[r2SCAN+rVV10] a shorted capacitor of tetragonal (P4mm) PbTiO3 (001) between SrO-ended SrRuO3(001) electrodes, 25 cation planes thick, ending in TiO2, cubic perovskite SrRuO3 strained to fit the film, abrupt single-domain model, planes counted from the interface that the polarization points away from (remark: not checked against measurements): cation ⟨q_Bader⟩ in cation layer 1 = 2.30 e, cation ⟨q_Bader⟩ in cation layer 2 = 1.44 e, cation ⟨q_Bader⟩ in cation layer 3 = 2.31 e, cation ⟨q_Bader⟩ in cation layer 4 = 1.44 e, cation ⟨q_Bader⟩ in cation layer 5 = 2.31 e, cation ⟨q_Bader⟩ in cation layer 6 = 1.44 e
[r2SCAN+rVV10] a shorted capacitor of wurtzite Al0.67Sc0.33N (0001) between Al(001) electrodes, 8 cation planes thick, ordered alloy with zigzag chains of the rarer cation, fcc Al strained to fit the film, abrupt single-domain model, planes counted from the interface that the polarization points away from (remark: not checked against measurements; an electrode reconstructed): cation ⟨q_Bader⟩ in cation layer 1 = 2.21 e, cation ⟨q_Bader⟩ in cation layer 2 = 2.22 e, cation ⟨q_Bader⟩ in cation layer 3 = 2.22 e, cation ⟨q_Bader⟩ in cation layer 4 = 2.23 e, cation ⟨q_Bader⟩ in cation layer 5 = 2.23 e, cation ⟨q_Bader⟩ in cation layer 6 = 2.22 e
[r2SCAN+rVV10] tetragonal PbTiO3(001) thin film (space group P4mm) with platinum (001) top and bottom electrodes shorted together, 17 cation planes thick, ending in PbO, fcc Pt strained to fit the film, single domain, with Ba in place of all the outermost cations at its top interface, polarized toward the top interface, planes counted from the interface that the polarization points away from (remark: not checked against measurements): cation ⟨q_Bader⟩ in cation layer 1 = 1.41 e, cation ⟨q_Bader⟩ in cation layer 2 = 2.30 e, cation ⟨q_Bader⟩ in cation layer 3 = 1.43 e, cation ⟨q_Bader⟩ in cation layer 4 = 2.30 e, cation ⟨q_Bader⟩ in cation layer 5 = 1.43 e, cation ⟨q_Bader⟩ in cation layer 6 = 2.30 e
[r2SCAN+rVV10] wurtzite Al0.67Sc0.33N(0001) thin-film capacitor with its top and bottom W(110) electrodes shorted together, 8 cation planes thick, ordered alloy with zigzag chains of the rarer cation, bcc W strained to fit the film, abrupt single-domain model, planes counted from the interface that the polarization points away from (remark: not checked against measurements): cation ⟨q_Bader⟩ in cation layer 1 = 2.18 e, cation ⟨q_Bader⟩ in cation layer 2 = 2.22 e, cation ⟨q_Bader⟩ in cation layer 3 = 2.22 e, cation ⟨q_Bader⟩ in cation layer 4 = 2.22 e, cation ⟨q_Bader⟩ in cation layer 5 = 2.22 e, cation ⟨q_Bader⟩ in cation layer 6 = 2.22 e
[r2SCAN+rVV10] short-circuited TiN(111)/AlN(0001)/TiN(111) capacitor with a wurtzite film and Ti-terminated electrodes, 12 cation layers thick, TiN (NaCl structure) strained to the film's in-plane lattice, single-domain state, abrupt interfaces, layer 1 on the negative bound-charge side (remark: not checked against measurements): cation ⟨q_Bader⟩ in cation layer 1 = 2.39 e, cation ⟨q_Bader⟩ in cation layer 2 = 2.40 e, cation ⟨q_Bader⟩ in cation layer 3 = 2.40 e, cation ⟨q_Bader⟩ in cation layer 4 = 2.40 e, cation ⟨q_Bader⟩ in cation layer 5 = 2.40 e, cation ⟨q_Bader⟩ in cation layer 6 = 2.40 e
[r2SCAN+rVV10] short-circuited TaN(111)/Al0.67Sc0.33N(0001)/TaN(111) capacitor with a wurtzite film and Ta-terminated electrodes, 8 cation monolayers, alloy ordered with zigzag chains of the minor cation, misfit taken up by straining the rocksalt TaN, atomically abrupt interfaces, no domain walls, numbering starts at the interface with negative polarization charge (remark: not checked against measurements; the electrode is strained by up to 5.4%): cation ⟨q_Bader⟩ in cation layer 1 = 2.19 e, cation ⟨q_Bader⟩ in cation layer 2 = 2.23 e, cation ⟨q_Bader⟩ in cation layer 3 = 2.23 e, cation ⟨q_Bader⟩ in cation layer 4 = 2.23 e, cation ⟨q_Bader⟩ in cation layer 5 = 2.23 e, cation ⟨q_Bader⟩ in cation layer 6 = 2.23 e
[r2SCAN+rVV10] short-circuited Mo(110)/Pca2_1-Hf0.5Zr0.5O2(001)/Mo(110) heterostructure, 8 cation planes thick, ordered alloy, bcc Mo strained to fit the film, single domain, polarization counted from cubic fluorite, with Si in place of all the outermost cations at its top interface, polarized toward the top interface, planes counted from the interface that the polarization points away from (remark: not checked against measurements; an interface reacted): cation ⟨q_Bader⟩ in cation layer 1 = 2.43 e, cation ⟨q_Bader⟩ in cation layer 2 = 2.67 e, cation ⟨q_Bader⟩ in cation layer 3 = 2.67 e, cation ⟨q_Bader⟩ in cation layer 4 = 2.67 e, cation ⟨q_Bader⟩ in cation layer 5 = 2.67 e, cation ⟨q_Bader⟩ in cation layer 6 = 2.67 e
[r2SCAN+rVV10] wurtzite-phase GaN (0001) layer between two grounded B-terminated ZrB2 (0001) contacts, 8 cation layers thick, AlB2-type ZrB2 strained to match the film, single domain with abrupt interfaces, layers numbered along the polarization direction (remark: not checked against measurements): cation ⟨q_Bader⟩ in cation layer 1 = 1.62 e, cation ⟨q_Bader⟩ in cation layer 2 = 1.61 e, cation ⟨q_Bader⟩ in cation layer 3 = 1.62 e, cation ⟨q_Bader⟩ in cation layer 4 = 1.62 e, cation ⟨q_Bader⟩ in cation layer 5 = 1.62 e, cation ⟨q_Bader⟩ in cation layer 6 = 1.62 e
[r2SCAN+rVV10] orthorhombic (Pca2_1) Hf0.5Zr0.5O2(001) ferroelectric capacitor with Ti-terminated TiN(111) electrodes at zero bias, 8 cation planes thick, ordered alloy, rock-salt TiN strained to fit the film, abrupt single-domain model, polarization counted from cubic fluorite, with 1/6 O added for each outermost cation at its top interface, polarized toward the top interface, planes counted from the interface that the polarization points away from (remark: not checked against measurements): cation ⟨q_Bader⟩ in cation layer 1 = 2.20 e, cation ⟨q_Bader⟩ in cation layer 2 = 2.67 e, cation ⟨q_Bader⟩ in cation layer 3 = 2.67 e, cation ⟨q_Bader⟩ in cation layer 4 = 2.67 e, cation ⟨q_Bader⟩ in cation layer 5 = 2.67 e, cation ⟨q_Bader⟩ in cation layer 6 = 2.64 e
[r2SCAN+rVV10] a shorted capacitor of polar (Pca21) HfO2 (111) between Cu(111) electrodes, 6 cation planes thick, fcc Cu strained to fit the film, abrupt single-domain model, polarization counted from cubic fluorite, planes counted from the interface that the polarization points away from (remark: not checked against measurements; the electrode is strained by up to 6.2%; an electrode reconstructed): cation ⟨q_Bader⟩ in cation layer 1 = 2.61 e, cation ⟨q_Bader⟩ in cation layer 2 = 2.67 e, cation ⟨q_Bader⟩ in cation layer 3 = 2.67 e, cation ⟨q_Bader⟩ in cation layer 4 = 2.67 e, cation ⟨q_Bader⟩ in cation layer 5 = 2.67 e, cation ⟨q_Bader⟩ in cation layer 6 = 2.56 e
[r2SCAN+rVV10] ferroelectric orthorhombic (Pca2_1) ZrO2(001) sandwiched between short-circuited Co-terminated CoSi2(001) electrodes, 8 cation planes thick, fluorite-type CoSi2 strained to fit the film, abrupt single-domain model, polarization counted from cubic fluorite, planes counted from the interface that the polarization points away from (remark: not checked against measurements): cation ⟨q_Bader⟩ in cation layer 1 = 2.62 e, cation ⟨q_Bader⟩ in cation layer 2 = 2.68 e, cation ⟨q_Bader⟩ in cation layer 3 = 2.68 e, cation ⟨q_Bader⟩ in cation layer 4 = 2.68 e, cation ⟨q_Bader⟩ in cation layer 5 = 2.68 e, cation ⟨q_Bader⟩ in cation layer 6 = 2.68 e
[r2SCAN+rVV10] short-circuited SrVO3(001)/HfO2(001)/SrVO3(001) capacitor with a polar Pca2_1 film and VO2-terminated electrodes, 8 cation planes thick, cubic perovskite SrVO3 strained to fit the film, abrupt single-domain model, polarization counted from cubic fluorite, planes counted from the interface that the polarization points away from (remark: not checked against measurements; the electrode is strained by up to 7.2%; an electrode reconstructed): cation ⟨q_Bader⟩ in cation layer 1 = 2.65 e, cation ⟨q_Bader⟩ in cation layer 2 = 2.66 e, cation ⟨q_Bader⟩ in cation layer 3 = 2.66 e, cation ⟨q_Bader⟩ in cation layer 4 = 2.66 e, cation ⟨q_Bader⟩ in cation layer 5 = 2.66 e, cation ⟨q_Bader⟩ in cation layer 6 = 2.66 e
[r2SCAN+rVV10] ferroelectric orthorhombic (Pca2_1) Hf0.5Zr0.5O2(001) sandwiched between short-circuited Co-terminated CoSi2(001) electrodes, 8 cation planes thick, ordered alloy, fluorite-type CoSi2 strained to fit the film, abrupt single-domain model, polarization counted from cubic fluorite, polarized from bottom to top, with one O moved from the film's outermost layer into the electrode at the top interface, one per 53 Å², neutral cell, planes counted from the interface that the polarization points away from (remark: not checked against measurements; the electrode is strained by up to 5.1%): cation ⟨q_Bader⟩ in cation layer 1 = 2.61 e, cation ⟨q_Bader⟩ in cation layer 2 = 2.67 e, cation ⟨q_Bader⟩ in cation layer 3 = 2.67 e, cation ⟨q_Bader⟩ in cation layer 4 = 2.67 e, cation ⟨q_Bader⟩ in cation layer 5 = 2.67 e, cation ⟨q_Bader⟩ in cation layer 6 = 2.67 e
[r2SCAN+rVV10] RuAl(110)/w-AlN(0001)/RuAl(110) heterostructure under short-circuit boundary conditions, 8 cation layers thick, CsCl-type RuAl strained to match the film, single domain with abrupt interfaces, layers numbered along the polarization direction (remark: not checked against measurements; the electrode is strained by up to 6.2%; an electrode reconstructed): cation ⟨q_Bader⟩ in cation layer 1 = 2.39 e, cation ⟨q_Bader⟩ in cation layer 2 = 2.40 e, cation ⟨q_Bader⟩ in cation layer 3 = 2.40 e, cation ⟨q_Bader⟩ in cation layer 4 = 2.40 e, cation ⟨q_Bader⟩ in cation layer 5 = 2.40 e, cation ⟨q_Bader⟩ in cation layer 6 = 2.40 e
[r2SCAN+rVV10] short-circuited Ru(0001)/Pca2_1-Hf0.5Zr0.5O2(111)/Ru(0001) heterostructure, 6 cation planes thick, ordered alloy, hcp Ru strained to fit the film, abrupt single-domain model, polarization counted from cubic fluorite, with Si in place of all the outermost cations at its top interface, polarized toward the top interface, planes counted from the interface that the polarization points away from (remark: not checked against measurements; the film became distorted at an interface): cation ⟨q_Bader⟩ in cation layer 1 = 2.57 e, cation ⟨q_Bader⟩ in cation layer 2 = 2.67 e, cation ⟨q_Bader⟩ in cation layer 3 = 2.67 e, cation ⟨q_Bader⟩ in cation layer 4 = 2.67 e, cation ⟨q_Bader⟩ in cation layer 5 = 2.67 e, cation ⟨q_Bader⟩ in cation layer 6 = 2.78 e
[r2SCAN+rVV10] short-circuited HfN(111)/AlN(0001)/HfN(111) capacitor with a wurtzite film and Hf-terminated electrodes, 8 cation layers thick, HfN (NaCl structure) strained to the film's in-plane lattice, single-domain state, abrupt interfaces, layer 1 on the negative bound-charge side (remark: not checked against measurements): cation ⟨q_Bader⟩ in cation layer 1 = 2.38 e, cation ⟨q_Bader⟩ in cation layer 2 = 2.40 e, cation ⟨q_Bader⟩ in cation layer 3 = 2.40 e, cation ⟨q_Bader⟩ in cation layer 4 = 2.40 e, cation ⟨q_Bader⟩ in cation layer 5 = 2.40 e, cation ⟨q_Bader⟩ in cation layer 6 = 2.40 e
[r2SCAN+rVV10] polar o-phase (Pca21) HfO2(001) with CoAl(110) top and bottom contacts shorted together, 8 cation layers in the film, CoAl (CsCl prototype) strained to the film's in-plane lattice, sharp-interface monodomain model, P defined with respect to cubic fluorite, layers indexed from tail to head of P (remark: not checked against measurements; the electrode is strained by up to 7.3%): cation ⟨q_Bader⟩ in cation layer 1 = 2.54 e, cation ⟨q_Bader⟩ in cation layer 2 = 2.66 e, cation ⟨q_Bader⟩ in cation layer 3 = 2.66 e, cation ⟨q_Bader⟩ in cation layer 4 = 2.66 e, cation ⟨q_Bader⟩ in cation layer 5 = 2.66 e, cation ⟨q_Bader⟩ in cation layer 6 = 2.66 e
[r2SCAN+rVV10] orthorhombic (Pca2_1) Hf0.5Zr0.5O2(001) ferroelectric capacitor with N-terminated MoN(0001) electrodes at zero bias, 8 cation planes thick, ordered alloy, NiAs-type MoN strained to fit the film, abrupt single-domain model, polarization counted from cubic fluorite, planes counted from the interface that the polarization points away from (remark: not checked against measurements; the electrode is strained by up to 8.1%; an electrode reconstructed): cation ⟨q_Bader⟩ in cation layer 1 = 2.63 e, cation ⟨q_Bader⟩ in cation layer 2 = 2.67 e, cation ⟨q_Bader⟩ in cation layer 3 = 2.67 e, cation ⟨q_Bader⟩ in cation layer 4 = 2.67 e, cation ⟨q_Bader⟩ in cation layer 5 = 2.67 e, cation ⟨q_Bader⟩ in cation layer 6 = 2.67 e
[r2SCAN+rVV10] wurtzite Al0.67Sc0.33N(0001) thin-film capacitor with its top and bottom Pt(111) electrodes shorted together, 8 cation planes thick, ordered alloy with zigzag chains of the rarer cation, fcc Pt strained to fit the film, abrupt single-domain model, with 1/3 H added for each outermost cation at its top interface, polarized toward the top interface, planes counted from the interface that the polarization points away from (remark: not checked against measurements): cation ⟨q_Bader⟩ in cation layer 1 = 2.23 e, cation ⟨q_Bader⟩ in cation layer 2 = 2.23 e, cation ⟨q_Bader⟩ in cation layer 3 = 2.22 e, cation ⟨q_Bader⟩ in cation layer 4 = 2.23 e, cation ⟨q_Bader⟩ in cation layer 5 = 2.23 e, cation ⟨q_Bader⟩ in cation layer 6 = 2.23 e
[r2SCAN+rVV10] short-circuited LaNiO3/BaTiO3/LaNiO3 (001) capacitor with a tetragonal P4mm film and NiO2-terminated electrodes, 17 cation planes thick, ending in BaO, cubic perovskite LaNiO3 strained to fit the film, abrupt single-domain model, planes counted from the interface that the polarization points away from (remark: not checked against measurements): cation ⟨q_Bader⟩ in cation layer 1 = 1.57 e, cation ⟨q_Bader⟩ in cation layer 2 = 2.29 e, cation ⟨q_Bader⟩ in cation layer 3 = 1.56 e, cation ⟨q_Bader⟩ in cation layer 4 = 2.30 e, cation ⟨q_Bader⟩ in cation layer 5 = 1.56 e, cation ⟨q_Bader⟩ in cation layer 6 = 2.30 e
[r2SCAN+rVV10] a shorted capacitor of polar (Pca21) ZrO2 (001) between Ta(110) electrodes, 8 cation planes thick, bcc Ta strained to fit the film, abrupt single-domain model, polarization counted from cubic fluorite, planes counted from the interface that the polarization points away from (remark: not checked against measurements): cation ⟨q_Bader⟩ in cation layer 1 = 2.38 e, cation ⟨q_Bader⟩ in cation layer 2 = 2.67 e, cation ⟨q_Bader⟩ in cation layer 3 = 2.68 e, cation ⟨q_Bader⟩ in cation layer 4 = 2.68 e, cation ⟨q_Bader⟩ in cation layer 5 = 2.68 e, cation ⟨q_Bader⟩ in cation layer 6 = 2.68 e
[r2SCAN+rVV10] short-circuited Cu(001)/Hf0.5Zr0.5O2(001)/Cu(001) capacitor with the film in the ferroelectric Pca2_1 phase, ordered alloy, 8 cation layers thick, Cu (fcc) strained to the film's in-plane lattice, single-domain state, abrupt interfaces, polarization zero at cubic fluorite, layer 1 on the negative bound-charge side (remark: not checked against measurements): cation ⟨q_Bader⟩ in cation layer 1 = 2.58 e, cation ⟨q_Bader⟩ in cation layer 2 = 2.68 e, cation ⟨q_Bader⟩ in cation layer 3 = 2.68 e, cation ⟨q_Bader⟩ in cation layer 4 = 2.68 e, cation ⟨q_Bader⟩ in cation layer 5 = 2.68 e, cation ⟨q_Bader⟩ in cation layer 6 = 2.68 e
[r2SCAN+rVV10] wurtzite AlN(0001) thin-film capacitor with its top and bottom W(110) electrodes shorted together, 8 cation planes thick, bcc W strained to fit the film, abrupt single-domain model, planes counted from the interface that the polarization points away from (remark: not checked against measurements): cation ⟨q_Bader⟩ in cation layer 1 = 2.39 e, cation ⟨q_Bader⟩ in cation layer 2 = 2.40 e, cation ⟨q_Bader⟩ in cation layer 3 = 2.40 e, cation ⟨q_Bader⟩ in cation layer 4 = 2.40 e, cation ⟨q_Bader⟩ in cation layer 5 = 2.40 e, cation ⟨q_Bader⟩ in cation layer 6 = 2.40 e
[r2SCAN+rVV10] a shorted capacitor of polar (Pca21) ZrO2 (001) between Ta-ended TaN(111) electrodes, 8 cation planes thick, rock-salt TaN strained to fit the film, abrupt single-domain model, polarization counted from cubic fluorite, planes counted from the interface that the polarization points away from (remark: not checked against measurements; an electrode reconstructed): cation ⟨q_Bader⟩ in cation layer 1 = 2.34 e, cation ⟨q_Bader⟩ in cation layer 2 = 2.67 e, cation ⟨q_Bader⟩ in cation layer 3 = 2.68 e, cation ⟨q_Bader⟩ in cation layer 4 = 2.68 e, cation ⟨q_Bader⟩ in cation layer 5 = 2.68 e, cation ⟨q_Bader⟩ in cation layer 6 = 2.68 e
[r2SCAN+rVV10] short-circuited W(110)/Pca2_1-Hf0.5Zr0.5O2(001)/W(110) heterostructure, 8 cation planes thick, ordered alloy, bcc W strained to fit the film, abrupt single-domain model, polarization counted from cubic fluorite, with 1/2 O added for each outermost cation at its top interface, polarized away from the top interface, planes counted from the interface that the polarization points away from (remark: not checked against measurements): cation ⟨q_Bader⟩ in cation layer 1 = 2.59 e, cation ⟨q_Bader⟩ in cation layer 2 = 2.67 e, cation ⟨q_Bader⟩ in cation layer 3 = 2.67 e, cation ⟨q_Bader⟩ in cation layer 4 = 2.67 e, cation ⟨q_Bader⟩ in cation layer 5 = 2.67 e, cation ⟨q_Bader⟩ in cation layer 6 = 2.67 e
[r2SCAN+rVV10] a shorted capacitor of tetragonal (P4mm) PbZr0.5Ti0.5O3 (001) between SrO-ended SrMoO3(001) electrodes, 17 cation planes thick, ending in (Zr,Ti)O2, ordered alloy, cubic perovskite SrMoO3 strained to fit the film, abrupt single-domain model, planes counted from the interface that the polarization points away from (remark: not checked against measurements): cation ⟨q_Bader⟩ in cation layer 1 = 2.45 e, cation ⟨q_Bader⟩ in cation layer 2 = 1.40 e, cation ⟨q_Bader⟩ in cation layer 3 = 2.47 e, cation ⟨q_Bader⟩ in cation layer 4 = 1.40 e, cation ⟨q_Bader⟩ in cation layer 5 = 2.47 e, cation ⟨q_Bader⟩ in cation layer 6 = 1.40 e
[r2SCAN+rVV10] wurtzite AlN(0001) sandwiched between short-circuited Ru(0001) electrodes, 8 cation planes thick, hcp Ru strained to fit the film, abrupt single-domain model, planes counted from the interface that the polarization points away from (remark: not checked against measurements): cation ⟨q_Bader⟩ in cation layer 1 = 2.39 e, cation ⟨q_Bader⟩ in cation layer 2 = 2.40 e, cation ⟨q_Bader⟩ in cation layer 3 = 2.40 e, cation ⟨q_Bader⟩ in cation layer 4 = 2.40 e, cation ⟨q_Bader⟩ in cation layer 5 = 2.40 e, cation ⟨q_Bader⟩ in cation layer 6 = 2.40 e
[r2SCAN+rVV10] short-circuited SrRuO3/BaTiO3/SrRuO3 (001) capacitor with a tetragonal P4mm film and RuO2-terminated electrodes, 17 cation layers, BaO-terminated, -3% biaxial strain, cubic perovskite SrRuO3 strained to match the film, abrupt interfaces, single domain, layers numbered from the interface the polarization points away from (remark: not checked against measurements): cation ⟨q_Bader⟩ in cation layer 1 = 1.57 e, cation ⟨q_Bader⟩ in cation layer 2 = 2.28 e, cation ⟨q_Bader⟩ in cation layer 3 = 1.56 e, cation ⟨q_Bader⟩ in cation layer 4 = 2.28 e, cation ⟨q_Bader⟩ in cation layer 5 = 1.56 e, cation ⟨q_Bader⟩ in cation layer 6 = 2.28 e
[r2SCAN+rVV10] short-circuited W(110)/Pca2_1-HfO2(001)/W(110) heterostructure, 8 cation planes thick, bcc W strained to fit the film, abrupt single-domain model, polarization counted from cubic fluorite, planes counted from the interface that the polarization points away from (remark: not checked against measurements): cation ⟨q_Bader⟩ in cation layer 1 = 2.44 e, cation ⟨q_Bader⟩ in cation layer 2 = 2.65 e, cation ⟨q_Bader⟩ in cation layer 3 = 2.65 e, cation ⟨q_Bader⟩ in cation layer 4 = 2.65 e, cation ⟨q_Bader⟩ in cation layer 5 = 2.66 e, cation ⟨q_Bader⟩ in cation layer 6 = 2.66 e
[r2SCAN+rVV10] short-circuited Rh(111)/Hf0.5Zr0.5O2(111)/Rh(111) capacitor with the film in the ferroelectric Pca2_1 phase, ordered alloy, 8 cation layers thick, Rh (fcc) strained to the film's in-plane lattice, single-domain state, abrupt interfaces, polarization zero at cubic fluorite, layer 1 on the negative bound-charge side (remark: not checked against measurements): cation ⟨q_Bader⟩ in cation layer 1 = 2.59 e, cation ⟨q_Bader⟩ in cation layer 2 = 2.67 e, cation ⟨q_Bader⟩ in cation layer 3 = 2.67 e, cation ⟨q_Bader⟩ in cation layer 4 = 2.67 e, cation ⟨q_Bader⟩ in cation layer 5 = 2.67 e, cation ⟨q_Bader⟩ in cation layer 6 = 2.67 e
[r2SCAN+rVV10] wurtzite GaN(0001) sandwiched between short-circuited Ti(0001) electrodes, 8 cation planes thick, hcp Ti strained to fit the film, single domain, planes counted from the interface that the polarization points away from (remark: not checked against measurements; an electrode reconstructed; an interface reacted): cation ⟨q_Bader⟩ in cation layer 1 = 0.61 e, cation ⟨q_Bader⟩ in cation layer 2 = 1.61 e, cation ⟨q_Bader⟩ in cation layer 3 = 1.62 e, cation ⟨q_Bader⟩ in cation layer 4 = 1.62 e, cation ⟨q_Bader⟩ in cation layer 5 = 1.62 e, cation ⟨q_Bader⟩ in cation layer 6 = 1.61 e
[r2SCAN+rVV10] a shorted capacitor of polar (Pca21) HfO2 (001) between Au(111) electrodes, 8 cation planes thick, fcc Au strained to fit the film, abrupt single-domain model, polarization counted from cubic fluorite, planes counted from the interface that the polarization points away from (remark: not checked against measurements; an electrode reconstructed): cation ⟨q_Bader⟩ in cation layer 1 = 2.60 e, cation ⟨q_Bader⟩ in cation layer 2 = 2.66 e, cation ⟨q_Bader⟩ in cation layer 3 = 2.67 e, cation ⟨q_Bader⟩ in cation layer 4 = 2.67 e, cation ⟨q_Bader⟩ in cation layer 5 = 2.67 e, cation ⟨q_Bader⟩ in cation layer 6 = 2.67 e